[rVV10] platinum gallium oxide (Pt3GaO8) (R-3m, rhombohedral), point defect Ge(Ga), on 1 of 4 sublattice sites: substitution energy E_sub = -0.59 eV
[PET-OMAD-S (machine-learned potential)] barium silver bismuth phosphide (BaAg2BiP) (P4/nmm, tetragonal), point defect Mg(Ag) (4-fold site), on 1 of 16 sublattice sites: substitution energy E_sub = -1.15 eV
[PET-OMat-S (machine-learned potential)] ZrNi2Si2 (I4/mmm), Cr substituting for Zr, 1 in 5: substitution energy E_sub = 3.34 eV
[HSE06] Sc-Ru-Ag compound Sc4RuAg (P4/mmm, tetragonal), point defect Pt(Ru), on 1 of 4 sublattice sites: substitution energy E_sub = -0.69 eV
[r²SCAN] cesium rhenium selenide (Cs4Re6Se13) (C2/c, monoclinic), point defect W(Re) (site 2 of 3), on 1 of 12 sublattice sites: substitution energy E_sub = 0.24 eV
[PET-OMat-S (machine-learned potential)] hafnium platinum silicide (HfPtSi) (Pnma, orthorhombic), point defect Sn(Pt), on 1 of 8 sublattice sites: substitution energy E_sub = 3.51 eV
[r²SCAN] Cu2SiSe3 (Imm2), As substituting for Se (next to 3 Cu and 1 Si), 1 in 15: substitution energy E_sub = 0.99 eV
[r2SCAN+D3(BJ)] chalcopyrite copper indium sulfide (I-42d, tetragonal), point defect Ru(In), on 1 of 8 sublattice sites: substitution energy E_sub = 2.13 eV
[HSE06] Cd3HgS3Se (Cm, monoclinic), point defect In(Hg), on 1 of 4 sublattice sites (remark: doubtful: it includes the strain energy of another functional's geometry): substitution energy E_sub = -0.08 eV
[PBEsol] barium ruthenium oxide (Ba2Ru7O18) (P-1, triclinic), point defect Mn(Ru) (site 3 of 4), on 1 of 7 sublattice sites (remark: doubtful): substitution energy E_sub = -1.60 eV
[HSE06] Mg-Ru-Pt compound Mg2RuPt9 (P4/mmm, tetragonal), point defect Au(Pt) (site 3 of 4), on 1 of 18 sublattice sites (remark: doubtful: it includes the strain energy of another functional's geometry): substitution energy E_sub = 0.42 eV
[r²SCAN] purple plague (AuAl2), vanadium dopant on a gold site, on 1 of 8 sublattice sites (remark: doubtful): substitution energy E_sub = 3.18 eV
[r2SCAN+rVV10] magnesium rhodium bismuth oxide (MgRh2BiO6) (R3, rhombohedral), point defect N(O) (3-fold site), on 1 of 24 sublattice sites: substitution energy E_sub = 3.07 eV
[PBEsol] NaCl-type tin monoselenide, point defect Cu(Sn), on 1 of 16 sublattice sites: substitution energy E_sub = 1.20 eV
[GAM] Ag2AlTeSe4 (P1, triclinic), point defect Ge(Al), on 1 of 4 sublattice sites (remark: doubtful: it includes the strain energy of another functional's geometry): substitution energy E_sub = -0.20 eV
[BEEF-vdW] D03-ordered triiron aluminide, point defect Cr(Fe) (next to 8 Fe), on 1 of 24 sublattice sites (remark: doubtful: it includes the strain energy of another functional's geometry): substitution energy E_sub = 0.54 eV